Simulation summary

Calculations on A15 Nb$_3$Si with rSCAN (remark: doubtful: it includes the strain energy of another functional's geometry) yield a formation energy of -0.38 eV/atom. With SevenNet-0 (machine-learned potential), we obtain for Ni$_3$HgAlGa in Pmmm ((2,2) superlattice) a volume of 13.4 Å³/atom. With AM05, we obtain for CoNiIr$_4$Si$_4$ in P$\bar{3}$m1 ((2,2) superlattice) a density of states within about 0.4 eV of the Fermi level of 0.363 states/eV per atom. Calculations on V$_6$RhGa in Pm$\bar{3}$ with r2SCAN meta-GGA yield a lattice constant a of 4.752 Å, a density of 7.403 g/cm³, a mean distance to the nearest neighbour of 2.427 Å and a mean distance from V to its 14 nearest neighbours of 2.761 Å. With DFT (PBEsol), we obtain for HfZrInN in P2/c ((2,2) superlattice) a formation energy of -1.18 eV/atom. Calculations on MnFePt$_2$Ni$_4$ in P$\bar{4}$m2 ((2,2) superlattice) with r2SCAN meta-GGA yield a density of states within about 0.4 eV of the Fermi level of 0.787 states/eV per atom, a spin polarisation near the Fermi level of -59.25 % and a largest spin moment on one atom of 3.770 μB. Calculations on Mg$_2$Y$_3$Zn in P$\bar{3}$m1 with MS1 yield a density of states within about 0.4 eV of the Fermi level of 0.910 states/eV per atom. Calculations on W$_2$IrRh in Pmma ((2,2) superlattice) with r2SCAN meta-GGA yield a calculated band gap of 0.00 eV. With DFT (PBEsol), we obtain for Mn$_2$CoGa in F$\bar{4}$3m (remark: doubtful) a reflectance at 589 nm of 61.90 % and a refractive index at 193 nm of 1.761. With OFR2, we obtain for NbRuCoPt in Pmmm a density of states within about 0.4 eV of the Fermi level of 0.753 states/eV per atom. With BLYP, we obtain for Zr$_4$SiGe in P4/nbm ((1,1) superlattice) a calculated band gap of 0.00 eV. With HSE06 hybrid DFT, we obtain for Cu$_5$Au$_5$Sn$_2$ in P2 ((1,1) superlattice) a density of states within about 0.4 eV of the Fermi level of 0.233 states/eV per atom. With r2SCAN+D4, we obtain for AlSb (aluminum antimonide) in P4$_2$/mnm a median energy of the optical transitions of 3.949 eV. With PBEsol+DMFT, we obtain for beta-MoGe2 in I4/mmm a largest lasting moment of a d shell in the paramagnet of 0.032 μB, a largest instantaneous moment of a d shell of 1.712 μB and a mass enhancement of the quasiparticles of 1.069. With MS-B86bl, we obtain for Cr3Si-type Nb$_3$Sb a density of states within about 0.4 eV of the Fermi level of 0.712 states/eV per atom. Calculations on montroydite (mercury(II) oxide) with mBEEF yield a median energy of the optical transitions of 5.638 eV. With LAK, we obtain for W$_3$Ge in Pm$\bar{3}$n a volume of 15.5 Å³/atom. With DFT-LDA, we obtain for Ti$_2$GaO in P6$_3$/mmc a density of states within about 0.4 eV of the Fermi level of 0.643 states/eV per atom. With r2SCAN meta-GGA, we obtain for Sr$_2$LiCuP$_2$ in Pmm2 ((2,2) superlattice) a mean distance from Li to its 3 nearest neighbours of 2.442 Å. Calculations on WRu$_2$In in Fm$\bar{3}$m with RPA@r2SCAN yield a formation energy of 0.09 eV/atom. With HSE06 hybrid DFT, we obtain for HfTiInGa in P4mm a calculated band gap of 0.00 eV. With DFT (PBEsol), we obtain for KTaO3 in Pm-3m (remark: doubtful: two programs disagree under PBEsol) a median energy of the optical transitions of 5.993 eV. Calculations on Cr8InGa in P4/n (2 + 2 superlattice) with PET-OMat-S (machine-learned potential) yield a formation energy of 0.17 eV/atom. Calculations on Rb$_2$CuAuC$_4$ in P4/mmm ((2,2) superlattice) with DFT (PBEsol) yield an onset of strong absorption (10 per μm) of 2.117 eV, a refractive index at 193 nm of 1.606 and an extinction coefficient at 193 nm of 0.462.